DFT results

Q: What does r2SCAN give for wurtzite GeSi?
A: The wavenumber of the lowest-lying optical phonon at the Brillouin zone centre (negative if imaginary) is 77.41 cm-1.

Task: estimate the MACE-MPA-0 (machine-learned potential) result for GaLiS₄Zn₂ [I-42m].
Answer: wavenumber of the lowest-lying optical phonon at the Brillouin zone centre (negative if imaginary) 97.00 cm-1

Q: What does PET-MAD-S 1.6 (machine-learned potential) give for Al₂VZr [I4/mmm] (on the lattice of TiVAl2)?
A: The wavenumber of the lowest-lying optical phonon at the Brillouin zone centre (negative if imaginary) is 116.5 cm-1.

Task: estimate the HSE06+D3 result for silicon diselenide (SiSe₂) [Ibam] (at 4 GPa).
Answer: wavenumber of the lowest-lying optical phonon at the Brillouin zone centre (negative if imaginary) 78.39 cm-1